DFT results

tetragonal As1 Fe2 I1 [P4mm]
functional: PBE+rVV10L
density of states within about 0.2 eV of the Fermi energy: 0.572 states/eV per atom
avg. Fermi velocity vF: 3.115 10⁵ m/s
spin polarization ratio near the Fermi energy: -8.26 %
maximum spin magnetic moment on a single atom: 2.284 Bohr magnetons

cubic perovskite calcium titanate
functional: PET-OMat-S (machine-learned potential)
Hill shear modulus: 101.2 GPa
VRH-averaged elastic modulus E: 254.0 GPa
single-crystal elastic constant C11: 325.8 GPa
single-crystal elastic constant C12: 96.90 GPa
single-crystal elastic constant C44: 93.16 GPa
νH: 0.256
expt.: CaTiO3 (perovskite, Pnma): shear modulus 104 GPa, Poisson's ratio 0.25

Mg3ZnS4 [R-3m], (11-20) surface, 9.1 Å film
functional: PBEsol+D3
ionisation energy: 4.85 eV

cubic ordered Cd0.25Hg0.75Te [P-43m]
functional: DFT (PBEsol)
calculated highest occupied to lowest unoccupied eigenvalue gap: 0.000 eV

cobalt (Co), thin (0001)-oriented layer, ca. 14 Å thick, outermost cobalt exchanged for nickel
functional: DFT (PBEsol)
density of states within about 0.2 eV of the Fermi energy: 1.102 states/eV per atom
spin polarization ratio near the Fermi energy: -70.35 %
maximum spin magnetic moment on a single atom: 1.721 Bohr magnetons

monoclinic ordered In0.75Al0.25As [Cm]
functional: MACE-MPA-0 (machine-learned potential)
atomic volume: 28.0 Å³/atom

C40 VSi2 [P6422], (0001) surface, 10.5 Å film
functional: BLYP
remark: doubtful: it includes the strain energy of another functional's geometry
surface energy σ: 1.45 J/m^2

wurtzite AlN [P63mc], (10-10) surface, 10.8 Å film
functional: DFT (LDA)
electron affinity: 3.17 eV
expt.: AlN (wurtzite, P63mc): electron affinity 1.9 eV (298 K)